First-principles data

CCSD(T)//ωB97X-D3(BJ) predicts that dissociative electron attachment to gas-phase FeI₂(CO)₂ yielding I⁻ and FeI(CO)₂ (remark: not checked against measurements; a ground state's spin is unsure) has a 0 K thermochemical threshold energy of -0.80 eV.
CCSD(T)//ωB97X-D3(BJ) predicts that the gas-phase dissociative ionization e⁻ + PGMEA → CH3OCH2CHCH3 + OAc⁺ (rearranged) + 2 e⁻ (parent molecule: 1-methoxy-2-propyl acetate) has a 0 K thermochemical threshold energy of 11.55 eV.
ωB97M-V//ωB97X-D3(BJ) gives the gas-phase ion-pair formation e⁻ + CrCpF → CrCp⁺ + F⁻ + e⁻ (remark: not checked against measurements) a 0 K thermochemical threshold energy of 8.60 eV.
PBE0-D3(BJ)//ωB97X-D3(BJ) gives the gas-phase dissociative ionization e⁻ + FeCpEt(CO)2 → FeEt(CO)2⁺ + Cp + 2 e⁻ (remark: not checked against measurements) a 0 K thermochemical threshold energy of 10.08 eV.
ωB97M-V//ωB97X-D3(BJ) gives the gas-phase dissociative electron attachment e⁻ + S(OtBu)2 → S(OtBu)⁻ + OtBu (remark: not checked against measurements) a 0 K thermochemical threshold energy of 1.19 eV.
CCSD(T)//ωB97X-D3(BJ) predicts that the gas-phase dissociative electron attachment e⁻ + SiCl2(OtBu) → SiCl2 + OtBu⁻ (remark: not checked against measurements) has a 0 K thermochemical threshold energy of 1.28 eV.
B2GP-PLYP-D3(BJ)//ωB97X-D3(BJ) predicts that the gas-phase dissociative ionization e⁻ + MnCp(CO)(CNMe) → MnCp(CO) + CNMe⁺ + 2 e⁻ (CNMe: methyl isocyanide) (remark: not checked against measurements; a ground state's spin is unsure; spin-contaminated) has a 0 K thermochemical threshold energy of 12.56 eV.
r²SCAN-D4//ωB97X-D3(BJ) gives the gas-phase dissociative ionization e⁻ + V(NtBu)Cl3 → V(NtBu)Cl2⁺ + Cl + 2 e⁻ (remark: not checked against measurements) a 0 K thermochemical threshold energy of 12.05 eV.
r²SCAN-D4//ωB97X-D3(BJ) gives the gas-phase ion-pair formation e⁻ + Ti(NCO)(NMe2)3 → Ti(NCO)(NMe2)2⁻ + NMe2⁺ (rearranged) + e⁻ (remark: not checked against measurements) a 0 K thermochemical threshold energy of 8.82 eV.
r²SCAN-D4//ωB97X-D3(BJ) gives the gas-phase dissociative electron attachment e⁻ + RhCp(NH3) → Rh(NH3)⁻ (as loosely held pieces) + Cp (remark: not checked against measurements) a 0 K thermochemical threshold energy of 3.03 eV.
CCSD(T)//ωB97X-D3(BJ) predicts that the gas-phase ion-pair formation e⁻ + Htriaz → CH3CHNNNHCH(CH3)2⁺ + CH3⁻ + e⁻ (parent molecule: 1,3-diisopropyltriazene) (remark: not checked against measurements) has a 0 K thermochemical threshold energy of 9.16 eV.
PBE0-D3(BJ)//ωB97X-D3(BJ) gives the gas-phase dissociative ionization e⁻ + NbCl4(NEtMe) → NbCl3(NEtMe) + Cl⁺ + 2 e⁻ (remark: not checked against measurements) a 0 K thermochemical threshold energy of 16.00 eV.